First-principles data

| Compound | Symmetry | Functional | Result |
|---|---|---|---|
| ScRuGa3 | Pm-3m | r2SCAN | Sc 3d PDOS at EF (states/eV/Sc atom) 0.29; Ru 4d PDOS at EF (states/eV/Ru atom) 0.44; Ga 4s PDOS at EF (states/eV/Ga atom) 0.026; Ga 4p PDOS at EF (states/eV/Ga atom) 0.15 |
| CoO2 | Pbcn | r2SCAN+U | Co 3d PDOS at EF (states/eV/Co atom) 0.13; O 2p PDOS at EF (states/eV/O atom) 0.10 |
| tetragonal BaNbRhAs2 | I-4m2, #119 | r2SCAN | Ba 5d PDOS at EF (states/eV/Ba atom) 0.22; Nb 4d PDOS at EF (states/eV/Nb atom) 1.28; Rh 4d PDOS at EF (states/eV/Rh atom) 0.81; As 4s PDOS at EF (states/eV/As atom) 0.013; As 4p PDOS at EF (states/eV/As atom) 0.19 |
| Pd6B | Fddd | r2SCAN | Pd 4d PDOS at EF (states/eV/Pd atom) 0.53; B 2p PDOS at EF (states/eV/B atom) 0.069 |
| cubic ZrTi3N | Pm-3m, #221 | r2SCAN | Zr 4d PDOS at EF (states/eV/Zr atom) 1.13; Ti 3d PDOS at EF (states/eV/Ti atom) 0.80; N 2p PDOS at EF (states/eV/N atom) 0.019 |
| Zn2InGa4 | Immm | r2SCAN | Zn 3d PDOS at EF (states/eV/Zn atom) 0.012; In 5s PDOS at EF (states/eV/In atom) 0.19; In 5p PDOS at EF (states/eV/In atom) 0.22; Ga 4s PDOS at EF (states/eV/Ga atom) 0.082; Ga 4p PDOS at EF (states/eV/Ga atom) 0.35 |
| orthorhombic NbVW | Imma, #74 | r2SCAN | Nb 4d PDOS at EF (states/eV/Nb atom) 0.33; V 3d PDOS at EF (states/eV/V atom) 0.60; W 5d PDOS at EF (states/eV/W atom) 0.28 |
| orthorhombic Cu2GeTeSe2 | Imm2, #44 | r2SCAN | Cu 3d PDOS at EF (states/eV/Cu atom) 0.026; Ge 4s PDOS at EF (states/eV/Ge atom) 0.009; Ge 4p PDOS at EF (states/eV/Ge atom) 0.005; Te 5s PDOS at EF (states/eV/Te atom) 0.002; Te 5p PDOS at EF (states/eV/Te atom) 0.021; Se 4p PDOS at EF (states/eV/Se atom) 0.031 |
| cubic YScNiRh | F-43m, #216 | r2SCAN | Y 4d PDOS at EF (states/eV/Y atom) 0.43; Sc 3d PDOS at EF (states/eV/Sc atom) 0.42; Ni 3d PDOS at EF (states/eV/Ni atom) 0.49; Rh 4d PDOS at EF (states/eV/Rh atom) 0.43 |
| hexagonal SrPd6Ge4 | P-6m2, #187 | r2SCAN | Sr 4d PDOS at EF (states/eV/Sr atom) 0.36; Pd 4d PDOS at EF (states/eV/Pd atom) 0.22; Ge 4s PDOS at EF (states/eV/Ge atom) 0.037; Ge 4p PDOS at EF (states/eV/Ge atom) 0.37 |
| Ti3Co5B2 | P4/mbm | r2SCAN | Ti 3d PDOS at EF (states/eV/Ti atom) 0.58; Co 3d PDOS at EF (states/eV/Co atom) 0.28; B 2p PDOS at EF (states/eV/B atom) 0.14 |
| CeNiAl4 | Cmcm | r2SCAN | Ce 5d PDOS at EF (states/eV/Ce atom) 0.41; Ce 4f PDOS at EF (states/eV/Ce atom) 1.58; Ni 3d PDOS at EF (states/eV/Ni atom) 0.24; Al 3p PDOS at EF (states/eV/Al atom) 0.19 |